DFT results

When S on C's site next to Si on C's site in 4H-SiC [P63mc] (4H polytype, charge +2, on the C site with 4 Si at 1.89 Å) is calculated with r2SCAN (remark: such values missed their lab check), the initial-state C 1s BE shift vs. pristine bulk (one atom, 2.8 Å from defect center) is 0.91 eV, the mean initial-state C 1s binding energy shift of 2 atoms at 3.5 Å from the defect centre, relative to the pristine crystal is 0.95 eV, the average initial-state C 1s core-level shift (CLS, binding-energy scale) from pristine bulk for 2 atoms in the shell 4.1 Å from the defect center, lower in value of the shell's 2 environments is 0.58 eV, the initial-state ΔE<sub>B</sub>(C 1s) w.r.t. perfect crystal (avg. of 4 atoms at r = 4.1 Å from defect center, higher-valued of 2 site types at this r) is 0.90 eV and the initial-state C 1s BE shift vs. pristine bulk (one atom, 4.6 Å from defect center) is 0.73 eV.
We ran HSE06 ΔSCF on r2SCAN geometries on the Mg-Hf pair (MgSi–HfSi) in β-N<sub>4</sub>Si<sub>3</sub> [P6<sub>3</sub>/m, No. 176] (charge -2, atom: Hf with 5 N at 1.89 to 2.70 Å, part of the defect) (remark: such values missed their lab check, which had only other elements; the frozen core may make Hf's shifts 10 to 20% too large) and found that its Hf 4f BE shift referenced to the hafnium-on-silicon defect with charge 0 is -1.50 eV.
We ran HSE06 on r2SCAN geometries on an O atom (bonded to 1 In and 3 Zn; 3.10 Å from the defect) at an O vacancy (charge +2; the missing O was bonded to 4 Zn; nearest metals Zn at 2.5 Å, Zn at 2.6 Å, Zn at 2.6 Å, Zn at 2.9 Å and Zn at 3.0 Å) in a-InGaZnO (In:Ga:Zn = 5:1:6) (remark: such values missed their lab check; a learned potential made the glass) and found that its ¹⁷O quadrupole coupling constant (C_Q) is -1.37 MHz.
When an N atom (bonded to 4 Ga at 1.86 to 1.99 Å; 3.1 Å from the defect's centre; 1.4 Å into the GaN from the interface at the Ga face (0001) of GaN) at an N vacancy (charge +3; 3.9 Å into the GaN from the interface at the Ga face (0001) of GaN) in a stack of SiO<sub>2</sub>/GaN structure with polar interfaces is calculated with PBEsol ΔSCF on HSE06 geometries (remark: atoms' shifts narrowly missed their lab check; one small model of the interface; an unsure alignment), the shift in the nitrogen 1s core-electron binding energy from its mean inside the pristine GaN is 1.20 eV, the initial-state part of ΔE<sub>B</sub>(N 1s) w.r.t. the mean E<sub>B</sub> of interior sites in GaN with the defect absent is 1.31 eV and the contribution of final-state effects to the nitrogen 1s XPS peak shift from the mean position inside the GaN without the defect is -0.11 eV.
We ran LAK on r2SCAN geometries on a metal with a share of the trapped electrons at an O vacancy holding one H (charge -1; with two electrons trapped on metals) in amorphous indium gallium oxide with an atomic In:Ga ratio of 2:1 (remark: such values missed their lab check; a learned potential made the glass; most sites may ionize in a larger cell; some sites aren't minima in HSE06; some sites include a lasting rearrangement of the glass; most sites are probably less stable than at charge +1) and found that its magnitude of the ⁷¹Ga quadrupole coupling constant C_Q, averaged over 16 sites where the metal is Ga is 18.6 MHz, its ⁷¹Ga QCC magnitude (C_Q), min. of 16 sites where the metal is Ga is 9.9 MHz, its max abs(C_Q) of ⁷¹Ga for 16 sites with Ga as that atom is 31.1 MHz, its 1σ dispersion of the absolute quadrupole coupling constant C_Q of gallium-71 over 16 sites occupied by gallium is 5.7 MHz, its average absolute ⁷¹Ga C_Q of the 11 Ga sites with 3 O bonds is 19.2 MHz and its average absolute ⁷¹Ga C_Q of the 4 Ga sites with 4 O bonds is 18.1 MHz.
When an In atom (bonded to 6 O; 2.74 Å from the defect) at interstitial H (charge -1; as a hydroxyl; nearest metals In at 2.5 Å, Zn at 2.6 Å, In at 2.7 Å, In at 2.7 Å and Zn at 2.8 Å) in amorphous In-Ga-Zn oxide (In:Ga:Zn = 1:2:1) is calculated with LAK on r2SCAN geometries (remark: such values missed their lab check, which had only other elements; a learned potential made the glass; it may ionize in a larger cell; metals trap two of the electrons, and in HSE06 such forms are almost never as stable as charge +1; includes a lasting rearrangement of the glass), the ¹¹⁵In NMR quadrupolar coupling parameter C_Q is 92 MHz.
When a gain peak (mostly the O-H stretch of hydrogen-bonded OH bonded to Hf and Si) in the infrared difference spectrum (after less before, reacting groups only, field normal to the surface, 20 cm-1 line width) of the step O-HfCl3* + H2O2 → O-HfCl2(OOH)* + HCl (earlier: HfCl4 binds at O-H and loses Cl as HCl) on α-cristobalite SiO<sub>2</sub>(101) with a single-silanol density of 4.9 nm⁻² (1.6 nm² cell) is calculated with r2SCAN+rVV10 (remark: not checked against measurements; the product may have lower forms), the IR intensity gain per cell, expressed as a single line of equal peak height is 14 km/mol.
When the reaction O-H* + TiCl4 → O-TiCl3* + HCl (first ligand exchange) on hydroxylated monoclinic ZrO2(-111), with 2.3 terminal OH, 2.3 bridging OH and 2.3 H2O per nm² (1.33 nm² cell) is calculated with transition-state theory on HSE06-D3(BJ)//r2SCAN+rVV10 (remark: r2SCAN+rVV10 missed its lab check on barriers; a lower path may exist; other bonds change too), the common logarithm of the rate coefficient in s⁻¹ for reaction from the adsorbed state at T = 100 °C is 0.9, the common logarithm of the rate coefficient in s⁻¹ for reaction from the adsorbed state at T = 200 °C is 3.4, the common logarithm of the rate coefficient in s⁻¹ for reaction from the adsorbed state at T = 300 °C is 5.0 and the common logarithm of the rate coefficient in s⁻¹ for reaction from the adsorbed state at T = 400 °C is 6.1.
We ran DD-r2SCAN on the vacancy-Ca pair (VGa–CaGa) in β-Ga<sub>2</sub>O<sub>3</sub> [C2/m, No. 12] (on the Ga site with 4 O neighbours at a mean 1.84 Å and the Ga site with 6 O neighbours at a mean 2.00 Å, net spin 1 μB at charge +1 and 2 μB at charge 0) (remark: the same atoms are lower as another defect; the spin is unsure; may be a broken-symmetry spin state; such values missed their lab check) and found that its emission bandwidth at 0 K for electron capture by a center of charge +1 is 0.58 eV.
When antipolar o-HfO<sub>2</sub> (Pbca) containing 3.12% La and 3.12% Y on a cation basis plus compensating V_O on 1.56% of the O sublattice (stress-free, one quasi-random Hf30LaYO63 cell) is calculated with r2SCAN (remark: not checked against measurements), the shortest pseudocubic lattice parameter is 5.024 angstrom, the intermediate edge length of the pseudocubic cell is 5.097 angstrom and the longest pseudocubic lattice constant is 5.252 angstrom.
When the band of the antisymmetric Pt-O stretch of O bonded to three Pt (2 modes per cell) at the reacting site after the step MoO2Cl2 → MoOCl2* + O* on pristine Pt(111) (1.1 nm² cell) is calculated with PBEsol (remark: the product may have lower forms), the avg. bond length (stretching bonds) is 2.033 angstrom.
We ran r2SCAN on an O atom (bonded to 2 Ga and 1 Zn; 3.23 Å from the defect) at an O vacancy (charge 0; the missing O was bonded to 1 Ga and 3 Zn; nearest metals Zn at 1.6 Å, Zn at 1.6 Å, Zn at 1.9 Å, Ga at 2.2 Å and Ga at 3.2 Å) in amorphous gallium zinc oxide with an atomic Ga:Zn ratio of 1:1 (remark: such values missed their lab check; a learned potential made the glass) and found that its ¹⁷O quadrupole coupling constant (C_Q) is 5.35 MHz and its asymmetry η<sub>Q</sub> of the quadrupole coupling tensor is 0.71.